DFT results

Q: What does r²SCAN give for monoclinic N5 O1 Y6 (C2/m, No. 12)?
A: The C<sub>11</sub> is 334 GPa, the C<sub>12</sub> is 85.6 GPa, the C<sub>13</sub> is 86.9 GPa, the C<sub>22</sub> is 335 GPa, the C<sub>23</sub> is 87.4 GPa and the C<sub>33</sub> is 333 GPa.

Task: estimate the r2SCAN+U result for CaMn2F10 (C2).
Answer: band-gap shift per unit pressure 50.9 meV/GPa, computed ∂E<sub>g</sub>/∂(ln V) -1.29 eV, computed hydrostatic deformation potential of the lowest direct gap (dE/d ln V) -1.20 eV, d ln M/d ln V 0.03 and bulk modulus −V(∂P/∂V) 25.3 GPa